| Crystal | Symmetry | Functional | Result |
|---|---|---|---|
| C₇H₈ClN₃O₄ | No. 9 | r2SCAN+rVV10 | n(C 2p) per atom summed over filled states 2.5; centroid of the occupied C 2p PDOS (E_VBM = 0) -5.53 eV; n(H 1s) per atom summed over filled states 0.6; centroid of the occupied H 1s PDOS (E_VBM = 0) -6.58 eV; n(O 2p) per atom summed over filled states 4.5; centroid of the occupied O 2p PDOS (E_VBM = 0) -3.77 eV |
| Y3RuO7 | C2221 | r2SCAN | n(Y 4d) per atom summed over filled states 1.1; centroid of the occupied Y 4d PDOS (E_VBM = 0) -2.76 eV; n(Ru 4d) per atom summed over filled states 5.5; centroid of the occupied Ru 4d PDOS (E_VBM = 0) -4.08 eV; n(O 2p) per atom summed over filled states 4.9; centroid of the occupied O 2p PDOS (E_VBM = 0) -2.41 eV |
| As4 Ni1 Pd3 Ti1 Zr2 | No. 6 | r2SCAN | n(Zr 4d) per atom summed over filled states 3.1; centre of gravity of the occupied Zr 4d states with respect to the Fermi energy -2.94 eV; n(Ti 3d) per atom summed over filled states 2.8; centre of gravity of the occupied Ti 3d states with respect to the Fermi energy -2.14 eV; n(Ni 3d) per atom summed over filled states 8.9; centre of gravity of the occupied Ni 3d states with respect to the Fermi energy -1.97 eV |
| KNa2AsS4 | I-42m | r2SCAN+rVV10 | n(K 3p) per atom summed over filled states 6.0; centroid of the occupied K 3p PDOS (E_VBM = 0) -12.66 eV; n(As 4s) per atom summed over filled states 1.4; centroid of the occupied As 4s PDOS (E_VBM = 0) -12.57 eV; n(As 4p) per atom summed over filled states 2.7; n(S 3p) per atom summed over filled states 4.9 |
| C15H12MoN2O6 | P-1 | r2SCAN+rVV10 | n(C 2p) per atom summed over filled states 2.7; centroid of the occupied C 2p PDOS (E_VBM = 0) -5.44 eV; n(O 2p) per atom summed over filled states 4.5; centroid of the occupied O 2p PDOS (E_VBM = 0) -4.85 eV |
| BaPd3In2 | Cmcm | r2SCAN | n(In 5p) per atom summed over filled states 2.2; centre of gravity of the occupied In 5p states with respect to the Fermi energy -2.94 eV |
| Fe8 Ga1 Nb1 Ta2 | No. 156 | r2SCAN | n(Ta 5d) per atom summed over filled states 4.1; centre of gravity of the occupied Ta 5d states with respect to the Fermi energy -2.67 eV; n(Nb 4d) per atom summed over filled states 4.4; centre of gravity of the occupied Nb 4d states with respect to the Fermi energy -2.60 eV; n(Fe 3d) per atom summed over filled states 6.8; centre of gravity of the occupied Fe 3d states with respect to the Fermi energy -2.61 eV |
| C5H5BF4KNO | Pbcm | r2SCAN+rVV10 | n(O 2p) per atom summed over filled states 5.1; centroid of the occupied O 2p PDOS (E_VBM = 0) -3.37 eV; n(N 2p) per atom summed over filled states 3.6; centroid of the occupied N 2p PDOS (E_VBM = 0) -3.52 eV; n(H 1s) per atom summed over filled states 0.6; centroid of the occupied H 1s PDOS (E_VBM = 0) -5.77 eV |
| Ce1 Rh1 Te1 | No. 216 | r2SCAN | n(Ce 5d) per atom summed over filled states 2.3; centroid of the occupied Ce 5d PDOS (E_VBM = 0) -3.02 eV; n(Ce 4f) per atom summed over filled states 1.2; centroid of the occupied Ce 4f PDOS (E_VBM = 0) -0.54 eV; n(Rh 4d) per atom summed over filled states 8.4; centroid of the occupied Rh 4d PDOS (E_VBM = 0) -2.46 eV |
| Ba4GaSi3 | Pmm2 | r2SCAN | n(Si 3p) per atom summed over filled states 3.6; centre of gravity of the occupied Si 3p states with respect to the Fermi energy -2.03 eV |
| Mg4 Pt1 Y9 | No. 194 | r2SCAN | n(Y 4d) per atom summed over filled states 2.1; centre of gravity of the occupied Y 4d states with respect to the Fermi energy -1.10 eV; n(Pt 5d) per atom summed over filled states 8.9; centre of gravity of the occupied Pt 5d states with respect to the Fermi energy -4.06 eV |
| Sc4RhPd5 | C2/m | r2SCAN | n(Sc 3d) per atom summed over filled states 1.7; centre of gravity of the occupied Sc 3d states with respect to the Fermi energy -2.75 eV; n(Rh 4d) per atom summed over filled states 8.5; centre of gravity of the occupied Rh 4d states with respect to the Fermi energy -2.61 eV; n(Pd 4d) per atom summed over filled states 9.3; centre of gravity of the occupied Pd 4d states with respect to the Fermi energy -3.62 eV |
| B3 Co8 Ge2 | No. 59 | r2SCAN | n(Co 3d) per atom summed over filled states 7.8; centre of gravity of the occupied Co 3d states with respect to the Fermi energy -2.49 eV; n(Ge 4s) per atom summed over filled states 1.4; centre of gravity of the occupied Ge 4s states with respect to the Fermi energy -9.99 eV; n(Ge 4p) per atom summed over filled states 3.1; centre of gravity of the occupied Ge 4p states with respect to the Fermi energy -4.75 eV |
| C1 Cr3 P1 | No. 63 | r2SCAN | n(Cr 3d) per atom summed over filled states 5.1; centre of gravity of the occupied Cr 3d states with respect to the Fermi energy -2.64 eV; n(C 2p) per atom summed over filled states 3.3; centre of gravity of the occupied C 2p states with respect to the Fermi energy -4.55 eV; n(P 3p) per atom summed over filled states 3.7; centre of gravity of the occupied P 3p states with respect to the Fermi energy -4.93 eV |
| Heusler Ru₂CrSn | - | r2SCAN | n(Sn 5p) per atom summed over filled states 2.7; centre of gravity of the occupied Sn 5p states with respect to the Fermi energy -4.41 eV |
| K1 O2 Pb1 | No. 2 | r2SCAN | n(O 2p) per atom summed over filled states 5.0; centroid of the occupied O 2p PDOS (E_VBM = 0) -1.76 eV |
| C₁₆H₁₅N₃O₂ | No. 2 | r2SCAN+rVV10 | n(C 2p) per atom summed over filled states 2.7; centroid of the occupied C 2p PDOS (E_VBM = 0) -5.70 eV; n(H 1s) per atom summed over filled states 0.6; centroid of the occupied H 1s PDOS (E_VBM = 0) -6.23 eV; n(O 2p) per atom summed over filled states 4.6; centroid of the occupied O 2p PDOS (E_VBM = 0) -4.16 eV |
| Ca1 Cs1 S4 V1 | No. 11 | r2SCAN+rVV10 | n(Cs 5p) per atom summed over filled states 6.0; centroid of the occupied Cs 5p PDOS (E_VBM = 0) -7.37 eV; n(V 3d) per atom summed over filled states 3.7; centroid of the occupied V 3d PDOS (E_VBM = 0) -2.33 eV; n(S 3p) per atom summed over filled states 4.8; centroid of the occupied S 3p PDOS (E_VBM = 0) -1.80 eV |
| Y3IrPt2In3 | P-62m | r2SCAN | n(In 5s) per atom summed over filled states 1.1; centre of gravity of the occupied In 5s states with respect to the Fermi energy -6.02 eV; n(In 5p) per atom summed over filled states 2.2; centre of gravity of the occupied In 5p states with respect to the Fermi energy -2.84 eV |
| C1 Cl8 Sc5 | No. 12 | r2SCAN | n(Sc 3d) per atom summed over filled states 1.7; centre of gravity of the occupied Sc 3d states with respect to the Fermi energy -3.43 eV; n(C 2p) per atom summed over filled states 3.5; centre of gravity of the occupied C 2p states with respect to the Fermi energy -2.96 eV; n(Cl 3p) per atom summed over filled states 5.4; centre of gravity of the occupied Cl 3p states with respect to the Fermi energy -5.87 eV |
| Sc2AgSn4 | I4/mmm | r2SCAN | n(Sc 3d) per atom summed over filled states 1.9; centre of gravity of the occupied Sc 3d states with respect to the Fermi energy -1.96 eV; n(Ag 4d) per atom summed over filled states 9.8; centre of gravity of the occupied Ag 4d states with respect to the Fermi energy -5.31 eV; n(Sn 5s) per atom summed over filled states 1.5; centre of gravity of the occupied Sn 5s states with respect to the Fermi energy -7.55 eV |
| Nb5 Rh1 W4 | No. 123 | r2SCAN | n(Nb 4d) per atom summed over filled states 4.2; centre of gravity of the occupied Nb 4d states with respect to the Fermi energy -2.47 eV; n(W 5d) per atom summed over filled states 4.9; centre of gravity of the occupied W 5d states with respect to the Fermi energy -2.19 eV; n(Rh 4d) per atom summed over filled states 8.2; centre of gravity of the occupied Rh 4d states with respect to the Fermi energy -3.42 eV |
| Ca4Mn3SbO12 | P-1 | r2SCAN+U | n(Mn 3d) per atom summed over filled states 4.8; centre of gravity of the occupied Mn 3d states with respect to the Fermi energy -4.78 eV; n(Sb 5s) per atom summed over filled states 0.6; centre of gravity of the occupied Sb 5s states with respect to the Fermi energy -9.82 eV; n(Sb 5p) per atom summed over filled states 1.0; centre of gravity of the occupied Sb 5p states with respect to the Fermi energy -6.56 eV |
| C₂₀H₁₀Cl₂N₂O₂ | No. 2 | r2SCAN+rVV10 | n(N 2p) per atom summed over filled states 3.4; centroid of the occupied N 2p PDOS (E_VBM = 0) -6.52 eV; n(Cl 3p) per atom summed over filled states 5.0; centroid of the occupied Cl 3p PDOS (E_VBM = 0) -3.82 eV |
| Fe3 Ga2 Mn4 | No. 2 | r2SCAN | n(Mn 3d) per atom summed over filled states 5.7; centre of gravity of the occupied Mn 3d states with respect to the Fermi energy -2.75 eV; n(Fe 3d) per atom summed over filled states 6.7; centre of gravity of the occupied Fe 3d states with respect to the Fermi energy -2.65 eV; n(Ga 4s) per atom summed over filled states 1.3; centre of gravity of the occupied Ga 4s states with respect to the Fermi energy -7.37 eV |
| Ba2Ir2Ga5 | P4/mmm | r2SCAN | n(Ba 5p) per atom summed over filled states 5.9; centre of gravity of the occupied Ba 5p states with respect to the Fermi energy -14.39 eV; n(Ir 5d) per atom summed over filled states 8.0; centre of gravity of the occupied Ir 5d states with respect to the Fermi energy -3.51 eV; n(Ga 4s) per atom summed over filled states 1.4; centre of gravity of the occupied Ga 4s states with respect to the Fermi energy -6.68 eV |
| Bi1 In1 Pd1 | No. 63 | r2SCAN+rVV10 | n(Bi 6s) per atom summed over filled states 1.8; centre of gravity of the occupied Bi 6s states with respect to the Fermi energy -10.68 eV; n(Bi 6p) per atom summed over filled states 3.1; centre of gravity of the occupied Bi 6p states with respect to the Fermi energy -2.72 eV |
| BaIn2ThTe4 | P2/m | r2SCAN+rVV10 | n(Th 5f) per atom summed over filled states 0.6; centroid of the occupied Th 5f PDOS (E_VBM = 0) -2.21 eV; n(Te 5s) per atom summed over filled states 1.7; centroid of the occupied Te 5s PDOS (E_VBM = 0) -11.28 eV; n(Te 5p) per atom summed over filled states 4.6; centroid of the occupied Te 5p PDOS (E_VBM = 0) -2.87 eV |
| Bi1 Sr1 | No. 123 | r2SCAN+rVV10 | n(Bi 6s) per atom summed over filled states 1.9; centre of gravity of the occupied Bi 6s states with respect to the Fermi energy -10.36 eV; n(Bi 6p) per atom summed over filled states 4.3; centre of gravity of the occupied Bi 6p states with respect to the Fermi energy -1.80 eV |
| Ac3 Li1 O9 Ti2 | No. 164 | r2SCAN | n(O 2p) per atom summed over filled states 4.8; centroid of the occupied O 2p PDOS (E_VBM = 0) -1.94 eV |
| C₁₂H₁₆OSe₂ | No. 2 | r2SCAN+rVV10 | n(C 2p) per atom summed over filled states 2.9; centroid of the occupied C 2p PDOS (E_VBM = 0) -5.38 eV; n(H 1s) per atom summed over filled states 0.7; centroid of the occupied H 1s PDOS (E_VBM = 0) -5.99 eV; n(O 2p) per atom summed over filled states 4.3; centroid of the occupied O 2p PDOS (E_VBM = 0) -4.37 eV |
| Br6 In1 K2 Li1 | No. 14 | r2SCAN+rVV10 | n(K 3p) per atom summed over filled states 6.0; centroid of the occupied K 3p PDOS (E_VBM = 0) -11.58 eV; n(In 5s) per atom summed over filled states 0.9; centroid of the occupied In 5s PDOS (E_VBM = 0) -5.40 eV; n(In 5p) per atom summed over filled states 1.5; n(Br 4p) per atom summed over filled states 5.5 |